Compound; Space group; Method; Density of states within about 0.2 eV of the Fermi energy [states/eV per atom]
BaAu2InSn; P4/nmm; GGA-PBEsol; 0.570